Relaxed structures from a DFT study of the etch step (*N)SiF3 + HF(g) + HF(g) → *NH + HF(g) + SiF4(g) (HF breaking the last Si-N back bond, with a second HF as the proton's relay; once the site has reacted with 2 HF; the site also has a dative bond to *NH2) on amorphous Si3N4 with 4.3 NH2 and 4.3 NH per nm²

They can include metastable forms, forms that only their symmetry keeps from distorting, and reference structures, such as a clean host or a free molecule. Many lattices were held, and may come from another functional. Learned potentials proposed many of the starting structures, and made any amorphous part.

A slab (5 F, 30 H, 45 N and 31 Si atoms), relaxed in r2SCAN+rVV10 with the first 39 atoms held:
111
Lattice="10.7284 0 0 0.5929 10.8538 0 0 0 25" pbc="T T F"
H 2.188 4.547 6
H 5.754 2.33 6.18
H 10.494 4.261 6.169
H 3.997 7.335 6.398
H 6.981 8.052 6.418
H 3.483 2.948 6.589
H 6.258 10.457 6.727
H 5.228 4.859 6.786
Si 1.007 4.577 6.898
H 1.956 8.568 7.009
H 10.335 1.802 7.179
N 3.734 6.919 7.282
Si 5.192 1.868 7.478
N 3.711 2.662 7.536
N 8.811 6.255 7.483
H 2.967 10.382 7.474
N 5.474 0.144 7.553
H 8.732 0.884 7.606
H 11.187 8.916 7.608
N 0.959 6.191 7.706
Si 7.428 7.49 7.714
N 8.138 0.096 7.828
Si 4.791 5.75 7.882
Si 2.231 7.385 7.867
N 10.335 8.554 8.019
N 1.193 3.546 8.275
Si 10.277 6.88 8.401
N 3.258 10.443 8.433
Si 10.619 2.415 8.501
N 6.178 6.616 8.522
Si 6.697 0.455 8.707
N 6.376 2.136 8.839
Si 2.889 3.427 8.774
Si 9.291 9.658 8.783
Si 8.696 4.95 8.914
N 7.897 8.588 8.904
N 9.094 3.269 8.985
N 3.942 4.813 9.137
N 2.371 7.853 9.543
Si 2.25 0.794 9.624
N 0.525 1.12 9.555
Si 3.484 9.258 9.629
Si 7.491 3.026 9.849
N 9.811 5.964 9.784
N 7.279 4.738 9.895
N 4.977 8.627 10.005
Si 6.641 8.912 10.042
N 3.002 2.287 10.056
Si 6.44 6.198 10.217
N 7.102 10.526 10.348
N 9.641 10.491 10.32
Si 3.942 5.094 10.818
N 3.393 10.552 10.824
Si 10.52 0.232 10.884
N 2.309 5.407 11.137
Si 1.959 7.088 11.063
N 7.047 7.589 11.102
H 0.398 3.671 11.188
N 5.042 6.269 11.25
Si 10.049 5.705 11.446
N 7.736 2.42 11.464
Si 8.416 10.307 11.522
N 4.631 3.788 11.608
Si 4.714 7.921 11.618
N 0.953 9.654 11.628
Si 3.64 2.463 11.672
N 10.321 4.021 11.702
N 0.395 7.021 11.756
H 2.031 5.103 12.068
N 3.037 7.967 12.129
N 4.735 1.239 12.21
N 10.497 1.331 12.254
Si 9.351 2.707 12.285
Si 4.39 10.677 12.25
Si 10.623 8.521 12.397
N 8.967 8.837 12.374
H 5.063 4.033 12.496
N 8.756 6.014 12.528
Si 6.424 1.729 12.563
Si 7.924 7.486 12.558
N 5.248 9.251 12.598
N 2.344 2.595 12.831
Si 2.142 9.285 12.823
N 7.352 0.333 12.897
Si 1.251 1.314 13.203
H 8.546 5.301 13.218
N 2.924 10.738 13.346
H 5.827 9.115 13.423
H 8.164 10.803 13.807
N 6.174 2.813 13.853
N 9.028 3.15 13.924
F 3.23 4.757 13.907
N 0.848 8.736 13.891
N 7.036 7.63 14.028
H 6.924 3.383 14.214
Si 2.294 3.485 14.329
H 9.786 3.677 14.345
H 6.397 6.892 14.301
H 5.412 2.679 14.503
H 0.994 7.948 14.515
H 8.679 2.443 14.561
F 1.022 4.419 14.681
H 10.789 9.873 14.66
H 7.566 7.932 14.836
N 1.059 1.893 14.856
H 3.324 10.644 14.896
F 10.229 10.591 15.058
H 0.115 2.055 15.185
H 1.534 1.294 15.537
F 3.233 3.03 15.546
F 3.472 10.69 15.861

A slab (5 F, 30 H, 45 N and 31 Si atoms), relaxed in r2SCAN+rVV10 with the first 39 atoms held:
111
Lattice="10.7284 0 0 0.5929 10.8538 0 0 0 25" pbc="T T F"
H 2.188 4.547 6
H 5.754 2.33 6.18
H 10.494 4.261 6.169
H 3.997 7.335 6.398
H 6.981 8.052 6.418
H 3.483 2.948 6.589
H 6.258 10.457 6.727
H 5.228 4.859 6.786
Si 1.007 4.577 6.898
H 1.956 8.568 7.009
H 10.335 1.802 7.179
N 3.734 6.919 7.282
Si 5.192 1.868 7.478
N 3.711 2.662 7.536
N 8.811 6.255 7.483
H 2.967 10.382 7.474
N 5.474 0.144 7.553
H 8.732 0.884 7.606
H 11.187 8.916 7.608
N 0.959 6.191 7.706
Si 7.428 7.49 7.714
N 8.138 0.096 7.828
Si 4.791 5.75 7.882
Si 2.231 7.385 7.867
N 10.335 8.554 8.019
N 1.193 3.546 8.275
Si 10.277 6.88 8.401
N 3.258 10.443 8.433
Si 10.619 2.415 8.501
N 6.178 6.616 8.522
Si 6.697 0.455 8.707
N 6.376 2.136 8.839
Si 2.889 3.427 8.774
Si 9.291 9.658 8.783
Si 8.696 4.95 8.914
N 7.897 8.588 8.904
N 9.094 3.269 8.985
N 3.942 4.813 9.137
N 2.371 7.853 9.543
Si 2.255 0.796 9.619
N 0.533 1.122 9.552
Si 3.482 9.259 9.635
Si 7.492 3.032 9.829
N 9.807 5.96 9.788
N 7.275 4.736 9.89
N 4.979 8.637 10.015
Si 6.642 8.912 10.045
N 3.011 2.294 10.055
Si 6.445 6.205 10.221
N 7.108 10.531 10.346
N 9.646 10.51 10.314
Si 3.942 5.103 10.811
N 3.402 10.563 10.814
Si 10.541 0.212 10.881
Si 1.947 7.107 11.085
N 7.057 7.594 11.095
N 2.319 5.418 11.168
N 5.041 6.276 11.244
H 0.382 3.673 11.257
N 7.715 2.413 11.448
Si 10.021 5.712 11.463
Si 8.43 10.315 11.512
N 4.648 3.798 11.641
Si 4.709 7.929 11.626
N 0.96 9.633 11.622
Si 3.627 2.473 11.667
N 10.281 4.022 11.732
N 11.103 7.022 11.766
H 2.008 5.083 12.078
N 3.04 7.982 12.143
N 4.725 1.243 12.193
N 10.508 1.315 12.243
Si 9.363 2.673 12.313
Si 4.353 10.676 12.269
Si 6.409 1.695 12.449
Si 10.62 8.531 12.44
N 8.952 8.865 12.377
N 8.71 6.019 12.52
H 4.844 4.189 12.557
Si 7.907 7.508 12.571
N 5.276 9.27 12.592
N 2.356 2.598 12.833
N 7.372 0.372 12.912
Si 2.123 9.291 12.871
Si 1.267 1.299 13.199
N 2.917 10.751 13.345
H 8.578 5.455 13.354
H 5.617 9.044 13.524
H 7.792 10.62 13.703
N 0.839 8.746 13.894
N 6.166 2.73 13.964
N 9.103 2.852 13.995
H 6.634 3.682 14.045
F 3.648 4.4 14.12
N 7.04 7.607 14.055
H 5.178 2.895 14.173
Si 2.424 3.324 14.423
H 8.711 3.71 14.379
H 8.697 2.06 14.476
H 6.857 6.694 14.479
H 0.942 8.024 14.596
N 0.983 1.983 14.805
H 6.53 2.282 14.816
F 1.391 4.48 14.823
F 7.341 4.867 14.825
H 7.501 8.176 14.756
H 10.778 2.424 14.86
H 1.16 1.388 15.606
F 3.297 2.589 15.566
H 7.352 3.949 15.9
F 7.35 3.114 16.436

A slab (3 F, 28 H, 45 N and 31 Si atoms), relaxed in r2SCAN+rVV10 with the first 39 atoms held:
107
Lattice="10.7284 0 0 0.5929 10.8538 0 0 0 25" pbc="T T F"
H 2.188 4.547 6
H 5.754 2.33 6.18
H 10.494 4.261 6.169
H 3.997 7.335 6.398
H 6.981 8.052 6.418
H 3.483 2.948 6.589
H 6.258 10.457 6.727
H 5.228 4.859 6.786
Si 1.007 4.577 6.898
H 1.956 8.568 7.009
H 10.335 1.802 7.179
N 3.734 6.919 7.282
Si 5.192 1.868 7.478
N 3.711 2.662 7.536
N 8.811 6.255 7.483
H 2.967 10.382 7.474
N 5.474 0.144 7.553
H 8.732 0.884 7.606
H 11.187 8.916 7.608
N 0.959 6.191 7.706
Si 7.428 7.49 7.714
N 8.138 0.096 7.828
Si 4.791 5.75 7.882
Si 2.231 7.385 7.867
N 10.335 8.554 8.019
N 1.193 3.546 8.275
Si 10.277 6.88 8.401
N 3.258 10.443 8.433
Si 10.619 2.415 8.501
N 6.178 6.616 8.522
Si 6.697 0.455 8.707
N 6.376 2.136 8.839
Si 2.889 3.427 8.774
Si 9.291 9.658 8.783
Si 8.696 4.95 8.914
N 7.897 8.588 8.904
N 9.094 3.269 8.985
N 3.942 4.813 9.137
N 2.371 7.853 9.543
Si 2.252 0.794 9.625
N 0.526 1.122 9.56
Si 3.485 9.26 9.63
Si 7.493 3.025 9.846
N 9.812 5.961 9.782
N 7.279 4.735 9.9
N 4.978 8.624 10.003
Si 6.64 8.911 10.041
N 2.997 2.293 10.063
Si 6.438 6.198 10.215
N 7.103 10.525 10.344
N 9.642 10.494 10.322
Si 3.933 5.105 10.816
N 3.409 10.557 10.814
Si 10.526 0.223 10.89
N 2.305 5.424 11.145
Si 1.949 7.111 11.075
N 7.059 7.583 11.09
H 0.392 3.679 11.164
N 5.041 6.275 11.252
Si 10.055 5.715 11.447
N 7.741 2.41 11.461
Si 8.417 10.312 11.519
N 4.616 3.798 11.616
Si 4.701 7.929 11.615
N 0.957 9.651 11.637
Si 3.636 2.462 11.677
N 10.328 4.026 11.699
N 11.11 7.036 11.758
H 2.006 5.096 12.06
N 3.038 7.98 12.138
N 4.731 1.242 12.219
N 10.497 1.332 12.257
Si 9.36 2.709 12.278
Si 4.37 10.679 12.266
Si 10.625 8.537 12.443
N 8.954 8.845 12.391
H 5.04 4.063 12.497
N 8.769 6.022 12.54
Si 7.922 7.485 12.547
Si 6.42 1.733 12.553
N 5.269 9.26 12.582
N 2.34 2.593 12.849
N 7.383 0.363 12.906
Si 2.132 9.292 12.866
Si 1.262 1.28 13.199
H 8.504 5.274 13.171
N 2.929 10.745 13.342
H 5.774 9.103 13.451
H 7.889 10.656 13.743
N 6.188 2.788 13.873
N 9.023 3.193 13.905
N 0.853 8.739 13.899
F 3.337 4.673 14.011
N 7.001 7.595 14.017
H 6.857 3.488 14.148
H 6.298 6.882 14.183
H 9.765 3.729 14.341
H 5.34 2.784 14.42
Si 2.336 3.434 14.356
H 8.566 2.564 14.551
H 0.971 7.988 14.567
F 1.098 4.384 14.764
N 0.999 1.844 14.85
H 7.57 7.68 14.852
H 10.787 2.108 15.117
H 1.396 1.227 15.55
F 3.219 2.885 15.584

A slab (5 F, 30 H, 45 N and 31 Si atoms), relaxed in r2SCAN+rVV10 with the first 39 atoms held:
111
Lattice="10.7284 0 0 0.5929 10.8538 0 0 0 25" pbc="T T F"
H 2.188 4.547 6
H 5.754 2.33 6.18
H 10.494 4.261 6.169
H 3.997 7.335 6.398
H 6.981 8.052 6.418
H 3.483 2.948 6.589
H 6.258 10.457 6.727
H 5.228 4.859 6.786
Si 1.007 4.577 6.898
H 1.956 8.568 7.009
H 10.335 1.802 7.179
N 3.734 6.919 7.282
Si 5.192 1.868 7.478
N 3.711 2.662 7.536
N 8.811 6.255 7.483
H 2.967 10.382 7.474
N 5.474 0.144 7.553
H 8.732 0.884 7.606
H 11.187 8.916 7.608
N 0.959 6.191 7.706
Si 7.428 7.49 7.714
N 8.138 0.096 7.828
Si 4.791 5.75 7.882
Si 2.231 7.385 7.867
N 10.335 8.554 8.019
N 1.193 3.546 8.275
Si 10.277 6.88 8.401
N 3.258 10.443 8.433
Si 10.619 2.415 8.501
N 6.178 6.616 8.522
Si 6.697 0.455 8.707
N 6.376 2.136 8.839
Si 2.889 3.427 8.774
Si 9.291 9.658 8.783
Si 8.696 4.95 8.914
N 7.897 8.588 8.904
N 9.094 3.269 8.985
N 3.942 4.813 9.137
N 2.371 7.853 9.543
N 0.53 1.119 9.55
Si 2.254 0.795 9.62
Si 3.485 9.259 9.634
Si 7.496 3.03 9.83
N 9.805 5.964 9.787
N 7.274 4.735 9.89
N 4.982 8.634 10.017
N 3.006 2.294 10.057
Si 6.646 8.91 10.051
Si 6.444 6.203 10.22
N 9.644 10.499 10.318
N 7.107 10.531 10.352
Si 3.932 5.109 10.809
N 3.406 10.563 10.813
Si 10.537 0.21 10.881
Si 1.94 7.113 11.085
N 7.067 7.585 11.094
H 0.391 3.684 11.206
N 2.309 5.426 11.158
N 5.04 6.275 11.246
N 7.726 2.41 11.444
Si 10.026 5.712 11.456
Si 8.428 10.319 11.523
N 4.62 3.807 11.65
Si 4.705 7.928 11.627
N 0.96 9.632 11.624
Si 3.616 2.47 11.674
N 10.306 4.025 11.711
N 11.096 7.027 11.77
H 1.998 5.084 12.066
N 3.038 7.979 12.144
N 4.726 1.247 12.201
N 10.504 1.314 12.239
Si 9.374 2.688 12.308
Si 4.358 10.676 12.268
Si 10.617 8.537 12.447
N 8.947 8.865 12.393
Si 6.414 1.705 12.457
N 8.705 6.004 12.519
H 4.787 4.198 12.57
Si 7.908 7.501 12.575
N 5.28 9.267 12.589
N 2.343 2.588 12.841
N 7.385 0.389 12.917
Si 2.125 9.289 12.873
Si 1.259 1.284 13.199
N 2.923 10.744 13.342
H 8.63 5.438 13.356
H 5.621 9.052 13.523
H 6.625 3.737 13.762
H 7.879 10.685 13.754
N 6.196 2.815 13.896
N 0.84 8.752 13.897
N 9.129 3.026 13.954
H 5.218 2.977 14.14
F 3.562 4.453 14.111
N 7.045 7.594 14.062
H 9.382 3.934 14.316
Si 2.386 3.33 14.421
H 6.814 6.712 14.514
H 8.565 2.538 14.641
H 0.935 8.045 14.613
N 0.977 1.923 14.819
F 1.294 4.44 14.803
H 7.489 8.18 14.759
H 10.76 2.306 14.925
H 6.665 2.54 14.853
F 7.413 4.932 15.38
H 1.213 1.313 15.594
F 3.265 2.644 15.581
H 7.413 3.985 15.812
F 7.38 2.714 16.076

A slab (5 F, 30 H, 45 N and 31 Si atoms), relaxed in r2SCAN+rVV10 with the first 39 atoms held:
111
Lattice="10.7284 0 0 0.5929 10.8538 0 0 0 25" pbc="T T F"
H 2.188 4.547 6
H 5.754 2.33 6.18
H 10.494 4.261 6.169
H 3.997 7.335 6.398
H 6.981 8.052 6.418
H 3.483 2.948 6.589
H 6.258 10.457 6.727
H 5.228 4.859 6.786
Si 1.007 4.577 6.898
H 1.956 8.568 7.009
H 10.335 1.802 7.179
N 3.734 6.919 7.282
Si 5.192 1.868 7.478
N 3.711 2.662 7.536
N 8.811 6.255 7.483
H 2.967 10.382 7.474
N 5.474 0.144 7.553
H 8.732 0.884 7.606
H 11.187 8.916 7.608
N 0.959 6.191 7.706
Si 7.428 7.49 7.714
N 8.138 0.096 7.828
Si 4.791 5.75 7.882
Si 2.231 7.385 7.867
N 10.335 8.554 8.019
N 1.193 3.546 8.275
Si 10.277 6.88 8.401
N 3.258 10.443 8.433
Si 10.619 2.415 8.501
N 6.178 6.616 8.522
Si 6.697 0.455 8.707
N 6.376 2.136 8.839
Si 2.889 3.427 8.774
Si 9.291 9.658 8.783
Si 8.696 4.95 8.914
N 7.897 8.588 8.904
N 9.094 3.269 8.985
N 3.942 4.813 9.137
N 2.371 7.853 9.543
Si 2.25 0.794 9.624
N 0.528 1.122 9.554
Si 3.483 9.257 9.631
Si 7.486 3.036 9.837
N 9.812 5.958 9.784
N 7.272 4.739 9.885
N 4.976 8.63 10.011
Si 6.637 8.914 10.039
N 2.978 2.307 10.086
Si 6.443 6.207 10.218
N 7.106 10.53 10.339
N 9.648 10.511 10.312
Si 3.926 5.103 10.813
N 3.405 10.556 10.804
Si 10.538 0.219 10.889
N 2.293 5.424 11.118
Si 1.945 7.116 11.077
N 7.042 7.598 11.092
H 0.372 3.683 11.198
N 5.039 6.262 11.24
N 7.71 2.457 11.481
Si 10.019 5.727 11.459
Si 8.427 10.301 11.504
Si 4.724 7.916 11.624
N 0.964 9.642 11.628
Si 3.608 2.451 11.704
N 4.575 3.802 11.676
N 10.301 4.03 11.725
N 11.109 7.027 11.77
H 1.927 5.076 11.998
N 3.047 7.971 12.14
N 4.717 1.231 12.187
N 10.505 1.336 12.249
Si 9.357 2.678 12.238
Si 4.367 10.66 12.248
Si 10.624 8.536 12.444
N 8.959 8.854 12.362
Si 6.4 1.7 12.536
H 5.001 4.136 12.53
N 8.717 6.03 12.502
Si 7.907 7.509 12.564
N 5.29 9.259 12.582
N 7.385 0.357 12.874
N 2.329 2.593 12.947
Si 2.14 9.288 12.866
Si 1.231 1.245 13.305
H 8.456 5.423 13.28
N 2.951 10.741 13.323
H 5.592 9.052 13.529
H 8.024 10.75 13.772
N 0.849 8.761 13.893
N 6.161 2.575 14.034
N 9.061 2.984 13.992
F 3.435 4.87 13.983
N 7.026 7.555 14.039
H 6.554 3.519 14.223
Si 2.424 3.68 14.238
H 8.395 3.838 14.275
H 5.199 2.548 14.354
H 9.972 3.152 14.433
H 8.669 2.174 14.491
H 6.965 6.637 14.484
F 1.064 4.413 14.573
F 7.491 4.792 14.603
H 0.938 8.059 14.616
H 7.353 8.226 14.723
N 0.633 1.487 14.897
H 10.494 1.006 15.106
H 6.896 1.756 15.066
F 7.538 1.209 15.638
H 1.292 1.272 15.636
F 2.963 3.01 15.567

A slab (3 F, 28 H, 45 N and 31 Si atoms), relaxed in r2SCAN+rVV10 with the first 39 atoms held:
107
Lattice="10.7284 0 0 0.5929 10.8538 0 0 0 25" pbc="T T F"
H 2.188 4.547 6
H 5.754 2.33 6.18
H 10.494 4.261 6.169
H 3.997 7.335 6.398
H 6.981 8.052 6.418
H 3.483 2.948 6.589
H 6.258 10.457 6.727
H 5.228 4.859 6.786
Si 1.007 4.577 6.898
H 1.956 8.568 7.009
H 10.335 1.802 7.179
N 3.734 6.919 7.282
Si 5.192 1.868 7.478
N 3.711 2.662 7.536
N 8.811 6.255 7.483
H 2.967 10.382 7.474
N 5.474 0.144 7.553
H 8.732 0.884 7.606
H 11.187 8.916 7.608
N 0.959 6.191 7.706
Si 7.428 7.49 7.714
N 8.138 0.096 7.828
Si 4.791 5.75 7.882
Si 2.231 7.385 7.867
N 10.335 8.554 8.019
N 1.193 3.546 8.275
Si 10.277 6.88 8.401
N 3.258 10.443 8.433
Si 10.619 2.415 8.501
N 6.178 6.616 8.522
Si 6.697 0.455 8.707
N 6.376 2.136 8.839
Si 2.889 3.427 8.774
Si 9.291 9.658 8.783
Si 8.696 4.95 8.914
N 7.897 8.588 8.904
N 9.094 3.269 8.985
N 3.942 4.813 9.137
N 2.371 7.853 9.543
N 0.521 1.115 9.549
Si 2.245 0.791 9.626
Si 3.488 9.259 9.627
Si 7.495 3.024 9.842
N 9.808 5.965 9.783
N 7.277 4.733 9.898
N 4.98 8.62 10.002
Si 6.642 8.909 10.044
N 2.976 2.297 10.077
Si 6.438 6.196 10.215
N 7.103 10.525 10.345
N 9.644 10.496 10.324
Si 3.923 5.108 10.815
N 3.413 10.554 10.808
Si 10.529 0.232 10.896
H 0.369 3.684 11.131
N 2.291 5.433 11.119
Si 1.942 7.12 11.074
N 7.063 7.578 11.089
N 5.039 6.271 11.251
Si 10.047 5.722 11.448
N 7.738 2.409 11.457
Si 8.42 10.315 11.52
N 4.571 3.8 11.635
Si 4.699 7.926 11.613
N 0.957 9.657 11.643
Si 3.616 2.451 11.692
N 10.328 4.035 11.696
N 11.106 7.041 11.762
H 1.933 5.07 11.996
N 3.037 7.979 12.139
N 4.727 1.241 12.218
N 10.511 1.351 12.244
Si 9.367 2.711 12.273
Si 4.371 10.673 12.26
N 8.953 8.848 12.398
Si 6.42 1.733 12.54
H 5.076 4.034 12.483
N 8.762 6.02 12.543
Si 7.921 7.486 12.55
Si 10.626 8.543 12.45
N 5.278 9.256 12.575
N 7.379 0.365 12.91
N 2.333 2.599 12.92
Si 2.138 9.301 12.869
H 8.54 5.283 13.204
Si 1.229 1.265 13.289
N 2.947 10.751 13.332
H 5.756 9.093 13.457
H 7.858 10.642 13.733
N 6.169 2.839 13.824
N 9.014 3.184 13.903
N 0.859 8.74 13.902
F 3.42 4.857 13.972
N 7 7.59 14.022
H 6.905 3.442 14.158
H 6.315 6.858 14.184
Si 2.462 3.619 14.26
H 9.83 3.569 14.369
H 8.57 2.496 14.499
H 5.433 2.683 14.497
H 0.978 7.992 14.573
F 1.125 4.355 14.693
N 0.737 1.522 14.91
H 7.576 7.671 14.852
H 10.48 1.538 15.119
F 3.14 2.97 15.539
H 1.24 0.984 15.602
